Simulation summary

monoclinic hafnium oxide, Hg_Hf defect, charge -1, spin 1/2, about C1 symmetry, nucleus: O with 3 Hf at 2.05 to 2.14 Å, 2.67 Å from the atom with the most spin by hybrid DFT (HSE06) → atomic p spin population ρp (PAW sphere) 0.024 electrons
wurtzite gallium nitride (P6_3mc), nearest-neighbor As_N–Be_Ga pair, charge 0, spin 1/2, about Cs symmetry, nucleus: N with 1 Be at 1.73 Å and 3 Ga at 1.95 to 1.97 Å, 2.99 Å from the atom with the most spin, mean of 2 alike by hybrid DFT (HSE06) → atomic p spin population ρp (PAW sphere) 0.050 electrons
monoclinic zirconia, nearest-neighbor C_O–C_O pair, charge +1, spin 1/2, on the O site with 3 Zr at a mean 2.09 Å and the O site with 3 Zr at a mean 2.09 Å, about C1 symmetry, nucleus: O with 4 Zr at 2.16 to 2.28 Å, 2.97 Å from the atom with the most spin by hybrid DFT (HSE06) → atomic p spin population ρp (PAW sphere) 0.013 electrons
beta-gallium oxide (C2/m), Ag_Ga defect, charge +1, spin 1/2, on the Ga site with 6 O at a mean 2.00 Å, about C1 symmetry, nucleus: O with 2 Ga at 1.85 to 1.95 Å and 1 Ag at 2.15 Å, with the most spin by hybrid DFT (HSE06) → atomic p spin population ρp (PAW sphere) 0.300 electrons
wurtzite ZnO (P63mc), Ag on Zn's site next to F on O's site, charge +1, spin 1/2, about Cs symmetry, nucleus: O with 3 Zn at 1.98 to 1.99 Å and 1 Ag at 2.14 Å, 2.14 Å from the atom with the most spin by hybrid DFT (HSE06) → atomic p spin population ρp (PAW sphere) 0.206 electrons
cubic Y2O3 (Ia-3), Al on Y's site next to a vacancy of O, charge -1, spin 1/2, on the Y site with 6 O at a mean 2.28 Å, about C1 symmetry, nucleus: O with 4 Y at 2.25 to 2.31 Å, 4.16 Å from the atom with the most spin by hybrid DFT (HSE06) → atomic p spin population ρp (PAW sphere) 0.006 electrons
periclase (magnesium oxide), nearest-neighbor Na_Mg–V_Mg pair, charge +1, spin 2, about C2v symmetry, nucleus: O with 6 Mg at 2.07 to 2.14 Å, 2.81 Å from the atom with the most spin, mean of 2 alike by hybrid DFT (HSE06) → atomic p spin population ρp (PAW sphere) 0.054 electrons
hexagonal La2O3 (P-3m1), Zn on La's site, charge -2, spin 1/2, about Cs symmetry, nucleus: O with 5 La at 2.38 to 2.90 Å, 3.13 Å from the atom with the most spin, mean of 3 alike by hybrid DFT (HSE06) (remark: this charge is never the stable one) → atomic p spin population ρp (PAW sphere) 0.018 electrons
wurtzite AlN (P63mc), Os on Al's site, charge +3, spin 1, about C3v symmetry, nucleus: N with 4 Al at 1.87 to 1.98 Å, 2.91 Å from the atom with the most spin by hybrid DFT (HSE06) → atomic p spin population ρp (PAW sphere) -0.006 electrons
ordered Hf0.5Zr0.5O2 (Pc), nearest-neighbor Si_Hf–H_i pair, polar orthorhombic phase, Hf and Zr in alternate (001) planes, charge 0, spin 1/2, about C1 symmetry, nucleus: O with 1 Si at 1.64 Å, 1 Hf at 2.12 Å and 1 Zr at 2.26 Å, 1.64 Å from the atom with the most spin by hybrid DFT (HSE06) (remark: this charge is never the stable one) → atomic p spin population ρp (PAW sphere) 0.024 electrons
h-BN (P63/mmc), Al on B's site next to O on N's site, at the measured lattice, charge 0, spin 1/2, about Cs symmetry, nucleus: N with 3 B at 1.44 to 1.47 Å, 1.47 Å from the atom with the most spin, mean of 2 alike by hybrid DFT (HSE06) → atomic p spin population ρp (PAW sphere) 0.029 electrons
α-quartz silica (P3_221), nearest-neighbor P_Si–Zr_Si pair, charge 0, spin 1/2, about C1 symmetry, nucleus: O with 1 Si at 1.63 Å and 1 P at 1.64 Å, 1.64 Å from the atom with the most spin by hybrid DFT (HSE06) (remark: this charge is never the stable one) → atomic p spin population ρp (PAW sphere) 0.100 electrons